First-principles data

gaseous NEtMe2, name: ethyldimethylamine
functional: PBE0-D3(BJ)//ωB97X-D3(BJ)
vertical ionization energy: 8.18 eV
adiabatic ionization energy: 7.43 eV

formation of CoH(OH)(CO)3 from Co(CO)3 and H2O by gas-phase oxidative addition
functional: r2SCAN-D4//ωB97X-D3(BJ)
remark: the same calculation in ωB97M-V missed its lab check on activation energies
activation enthalpy at 298 K (from separated reactants, doublet path): 69.2 kJ/mol

Si(111) with a full layer of Cl, one on each top Si atom, etch step (*Si)SiCl3 + *Si-Cl → *Si-*Si + SiCl4(g), where the two that stay were already bonded before the step (SiCl4 leaving, with a neighbour's Cl; once the site has reacted with 2 HCl), lateral cell area of 1.15 nm²
functional: transition-state theory on r2SCAN+rVV10
remark: this method missed its lab check on barriers; includes the strain of a crowded layer
log10 of the rate constant of crossing the barrier in s⁻¹ (25 °C): 6.7
log10 of the rate constant of crossing the barrier in s⁻¹ (250 °C): 9.7
log10 of the rate constant of crossing the barrier in s⁻¹ (600 °C): 11.4

unimolecular decomposition WHCl4⁻ → Cl⁻ + WHCl3 in vacuum
functional: ωB97M-V//ωB97X-D3(BJ)
remark: not checked against measurements
dissociation energy at 0 K: 2.46 eV

am-InGaZnO4 with a surface OH concentration of 6.9 per nm², N atom (bonded to 2 C and Ta; accepting an H bond from O; one of 2 alike) of intact adsorbed Ta(NMe2)5, adsorption density 0.86 nm⁻²
functional: PBEsol ΔSCF on r2SCAN+rVV10 geometries
remark: its lab check passed, but had no case like this; one small patch, and a learned potential made the glass; the surface is metastable, as it has a lower form; at best metastable, as a reacted form is lower
core-level N 1s binding energy (from the vacuum level of the adsorbate-free surface, calibrated to one measured line): 402.97 eV

methylated a-SiO2 (SiOCH model) with 2.8 Si-CH3 and 1.4 OH per nm², reaction [C3H8Si]H* + RuO4 → [C3H8Si]ORuO2(OH)* at a full inhibitor layer of (dimethylamino)trimethylsilane (bound by SiMe3(NMe2) + H* → SiC3H9* + C2H7N; 0.7 per nm²), lateral cell area: 1.45 nm²
functional: HSE06-D3(BJ)//r2SCAN+rVV10
remark: not checked against measurements; an unconfirmed saddle; one patch of a glass that a learned potential made; the slab may have a lower form
transition-state energy (relative to the separated reactants): 0.67 eV
activation barrier (from the adsorbed state): 1.36 eV

CoSi2 (cobalt disilicide) (Fm-3m, no. 225), self-supporting film (orientation (100), thickness 1.24 nm), thickness 9 atomic layers, two Si-terminated surfaces, plus an ordered top-side H adlayer, areal density 7.1 at./nm²
functional: PBEsol on rescaled r2SCAN geometries
remark: this method missed its lab check on elements' work functions
work function (mean of the top and bottom faces): 4.73 eV

MoO2(acac)2 adsorbed on Mo(110) precovered with 24.0 B per nm², 1.75 nm² cell, acac: acetylacetonate
functional: rev-vdW-DF2
remark: a ligand has nearly left the adsorbed molecule; the search may have missed a lower arrangement of the layer
net Bader charge on the adsorbate: -0.65 e
work function change on adsorption: -1.24 eV
highest harmonic wavenumber of the adsorbate: 3119 cm-1

gas-phase dissociation Ru(EtCp)(dmpd)⁻ (rearranged) → Ru(dmpd) + EtCp⁻, dmpd: 2,4-dimethylpentadienyl
functional: ωB97M-V//ωB97X-D3(BJ)
remark: not checked against measurements; the ion is at best metastable
dissociation energy at 0 K: 3.20 eV

non-crystalline In-Ga oxide of metal composition In:Ga = 1:5, O atom (bonded to 3 Ga at 1.84 to 1.98 Å) (the 2nd highest in coupling of 4 such), defect-free, melt-quenched sample 1
functional: LAK on r2SCAN geometries
remark: such values missed their lab check; a learned potential made the glass
quadrupole coupling C_Q of ¹⁷O: 5.80 MHz

reaction Ru(dmbd)(CO)3(g) + 5/4 CH3OH(g) → Ru(s) + 5/4 dmbd(g) + 3/2 CO2(g) + 5/4 HCHO(g), dmbd: 2,3-dimethylbutadiene
functional: RPBE//rev-vdW-DF2
remark: this method missed its lab check, putting depositions too far uphill
electronic reaction energy: 0.33 eV
reaction free energy with each gas at 1 bar (200 °C): -0.84 eV
reaction free energy with each gas at 1 bar (300 °C): -1.05 eV
reaction free energy with each gas at 1 bar (400 °C): -1.26 eV

baddeleyite-type hafnium oxide, substitutional tellurium on the oxygen site, 4-fold Hf-coordinated O site, mean distance 2.20 Å, total magnetic moment 1 μB for q = +5 and 0 μB for q = +4, metastable configuration for q = +4
functional: HSE06
remark: it has rearranged away from the named sites; one charge is never the lowest (negative U); an unsure charge correction; such values missed their lab check
relaxation energy (charge +5, from the geometry of charge +4): 0.88 eV
Huang Rhys factor (charge +5, from the geometry of charge +4): 30
effective phonon energy (charge +5, along the +5/+4 configuration coordinate): 22 meV
relaxation energy (charge +4, from the geometry of charge +5): 0.94 eV
Huang Rhys factor (charge +4, from the geometry of charge +5): 32
effective phonon energy (charge +4, along the +5/+4 configuration coordinate): 23 meV

a stack of α-In2Se3 (fourfold side up), α-In2Se3 (fourfold side down) and α-In2Se3 (fourfold side down) (bottom to top) in AcBbA BaAcB AbBcA stacking, sites lettered from the bottom, anions in capitals
functional: r2SCAN+rVV10
remark: not checked against measurements
lattice constant (fixed at the lone layer's): 4.028 Å
magnitude of the electrostatic potential step across a lone α-In2Se3 layer on this lattice: 1.364 V

bond scission of adsorbed SiH2F that gives SiH2* and F* on tungsten (110)
functional: optB88-vdW//rev-vdW-DF2
remark: not checked against measurements
reaction energy (each species adsorbed separately): 0.23 eV

gaseous CaI2⁺, doublet, rearranged, cation of: calcium diiodide
functional: ωB97X-D3(BJ)
Hirshfeld charge on the Ca atom: 1.00 e
Hirshfeld charge on each I atom: 0.00 e
Hirshfeld spin population on the Ca atom: 0.01
Hirshfeld spin population on each I atom: 0.49

amorphous Al2O3 with 7.2 OH per nm², reaction MoCl5 → MoCl4* + Cl* at a full inhibitor layer of CF3C2H4SH (bound by CF3C2H4SH + OH* → C3H4SF3* + H2O; 2.7 per nm²), 1.11 nm² cell
functional: r2SCAN+rVV10
remark: not checked against measurements; from a constrained structure, not a true saddle; one patch of a glass that a learned potential made; the slab has a lower form
transition-state energy (relative to the separated reactants): -0.30 eV
activation barrier (from the adsorbed state): 1.55 eV
shift of the transition-state energy by the inhibitor (inhibited less uninhibited surface, each at its best site): 1.46 eV

CH2CH2CH2C(ads) on Ir(211)
functional: r2SCAN+rVV10//rev-vdW-DF2
remark: the same calculation in rev-vdW-DF2 missed its lab check
formation energy (against CH4(g) and H2(g)): 2.02 eV

the reaction ScCp2Cl* + H* → ScCpCl* + CpH* on Sc/Si-terminated ScSi(010) (axes c < a < b)
functional: harmonic transition-state theory on r2SCAN+rVV10//rev-vdW-DF2
remark: the same calculation in rev-vdW-DF2 missed its lab check on barriers; the program warned about an electronic state; the saddle is only one stage's, and another may be higher; DFT didn't follow the whole path
log10 of the backward rate constant in s⁻¹ (300 °C, per site at unit coverages): 9.0

NiAl (Pm-3m), O trapped at a vacancy of Ni, O next to 4 Al and 1 Ni
functional: PBEsol on rescaled r2SCAN geometries
remark: not checked against measurements
binding energy of interstitial O to the vacancy (positive if they attract, without zero-point energy): 1.47 eV
binding energy of interstitial O to the vacancy (positive if they attract, with zero-point energy from r2SCAN): 1.50 eV

CH2C(CH2)NH2(ads) on Cu(111)
functional: rev-vdW-DF2
shortest bond from adsorbate C to surface Cu: 2.11 Å
shortest bond from adsorbate N to surface Cu: 2.17 Å
C-C bond length within the adsorbate: 1.42 Å
C-N bond length within the adsorbate: 1.42 Å

diamond-structure Ge (Fd-3m) in which Al replaces 0.781% of the atoms (N_Al = 3.4×10²⁰ cm⁻³), periodic arrangement of neutral dopant atoms, undoped bulk r2SCAN cell dimensions, without spin-orbit coupling, E_CBM evaluated at L
functional: LAK on r2SCAN geometries
remark: not checked against measurements
shift on doping of the lowest level into which the conduction band edge splits: 0.020 eV
spectral weight of the lowest level into which the conduction band edge splits: 87 %
shift on doping of the second-lowest level into which the conduction band edge splits: 0.107 eV
spectral weight of the second-lowest level into which the conduction band edge splits: 11 %

gas-phase reaction Fe(acac)2 + H2O → Fe(OH)(acac) + Hacac, acac: acetylacetonato
functional: transition-state theory on r2SCAN-D4//ωB97M-V
remark: not checked against measurements; the saddle lies below the separated products; the barrier from the reactants' complex may be much higher
log10 of the rate per molecule in s⁻¹ under 100 Pa of the co-reactant (200 °C): -1.8
log10 of the rate per molecule in s⁻¹ under 100 Pa of the co-reactant (300 °C): 0.2
log10 of the rate per molecule in s⁻¹ under 100 Pa of the co-reactant (400 °C): 1.7

dissociative ionisation of gas-phase Ge2H6 by electron impact, giving GeH3⁺, neutral GeH3 and 2 outgoing electrons
functional: CCSD(T)//ωB97X-D3(BJ)
remark: not checked against measurements
thermochemical threshold energy at 0 K: 10.95 eV

Hf-doped InGaZnO4 (R3m, 4% of Ga sites, 4.9×10²⁰ cm⁻³), Ga and Zn ordered into separate layers, periodic impurities in the neutral charge state, lattice vectors from r2SCAN before doping, SOC off
functional: LAK on r2SCAN geometries
remark: the same calculation in HSE06 missed its lab check
Fermi level above the valence band edge: 2.761 eV
rise of the absorption edge: 0.786 eV
optical effective mass of the electrons: 0.364 m_e
unscreened plasma energy: 1.36 eV

SiCl4 on Cl- and NH-terminated β-Si3N4(0001) (6.0 and 6.0 per nm², respectively), intact molecule, surface coverage 0.67 nm^-2
functional: r2SCAN+rVV10
shortest nonbonded distance from adsorbate Cl to surface Cl: 3.60 Å
largest change in Si-Cl bond length on adsorption: 0.001 Å

reaction Al(C2H5)3* → Al(C2H5)2* + C2H5* on Al-terminated θ-CuAl2(001) precovered with 2.2 dmap per nm², 1.83 nm² cell, dmap: 1-dimethylamino-2-propoxide
functional: rev-vdW-DF2
remark: this method missed its lab check on clean surfaces' barriers; the layer rearranges into a higher form than its reference, and a lower one may exist
energy of the transition state relative to the gas-phase reactant: -0.07 eV

a-Al2O3 between two TaN(001) contacts (4.8 extra O/nm²), O vacancy (2.0 Å into the amorphous Al2O3 from the electrode's outer plane; nearest its centre are Al at 1.6 Å, Ta at 2.0 Å and O at 2.6 Å) in a stack
functional: PBEsol on r2SCAN geometries
remark: atoms' shifts narrowly missed their lab check; one small model of the interface; the stack has a lower, rebuilt form; a lower structure may be missing
initial-state Ta 4f binding-energy shift caused by the defect (one atom 3.5 Å from the defect's centre): -0.10 eV
initial-state O 1s binding-energy shift caused by the defect (one atom 3.6 Å from the defect's centre): -0.13 eV
initial-state Ta 4f binding-energy shift caused by the defect (one atom 3.6 Å from the defect's centre, the lower in value of 2 sorts there): -0.02 eV
initial-state Ta 4f binding-energy shift caused by the defect (one atom 3.6 Å from the defect's centre, the higher in value of 2 sorts there): 0.30 eV
initial-state O 1s binding-energy shift caused by the defect (one atom 3.7 Å from the defect's centre): 0.00 eV

ZrO2 in the tetragonal P42/nmc phase with 25% germanium substitution on the cation sublattice, zero external stress, random alloy modelled by one Zr24Ge8O64 SQS
functional: r²SCAN
remark: not checked against measurements; the tetragonal cell is distorted, and is tetragonal only on average
shortest edge of the pseudocubic cell: 5.020 Å
middle edge of the pseudocubic cell: 5.047 Å
longest edge of the pseudocubic cell: 5.294 Å

Si-Sn bond breaking by OH⁻(aq) in SiGeSn modeled as a SiH2(OH)-SnH3 cluster, 3 extra explicit H2O, [etchant] = 1 M, direct, adduct-free alternative to the lowest pathway found
functional: LC-ωPBE-D3(BJ)/SMD//B3LYP-D4
remark: this method missed its lab check
Gibbs energy barrier at 25 °C (largest rise from the reactants or any minimum reached first): 72.6 kJ/mol

wurtzite gallium nitride, fluorine interstitial, spin magnetic moments of 1 and 0 μB in charge states 0 and -1, respectively
functional: HSE06 + one-dimensional multiphonon theory
remark: one charge is never the lowest (negative U); from an extrapolated curve; other routes probably dominate; such values missed their lab check badly, and real capture can be far faster
direct multiphonon capture cross-section at 300 K (hole capture at charge -1): 5.9e-19 cm²
direct multiphonon capture cross-section at 150 K (hole capture at charge -1): 4e-20 cm²
direct multiphonon capture cross-section at 450 K (hole capture at charge -1): 1.8e-18 cm²
direct multiphonon capture coefficient at 300 K (hole capture at charge -1): 5.9e-12 cm³/s
activation energy of the capture cross-section near 300 K (hole capture at charge -1): 0.08 eV

the aqueous cleavage of the Ge-O bond of GeCl2(OH)-OGeH3 (a cluster model of GeO2) by F⁻, 3 further explicit waters, etchant at 1 mol/L, associative path
functional: LC-ωPBE-D3(BJ)/SMD//B3LYP-D4
remark: this method missed its lab check
Gibbs energy of the third intermediate relative to the separated reactants (adduct, 25 °C): 16.3 kJ/mol
Gibbs energy of the fourth transition state relative to the separated reactants (Ge-O breaks, 25 °C): 29.9 kJ/mol
Gibbs energy of the product complex relative to the separated reactants (25 °C): 9.1 kJ/mol

gaseous ScBr, name: scandium monobromide
functional: ωB97M-V//ωB97X-D3(BJ)
remark: a ground state's spin is unsure
change in the cation's energy on relaxing from the neutral's geometry: -0.06 eV
change in the anion's energy on relaxing from the neutral's geometry: -0.06 eV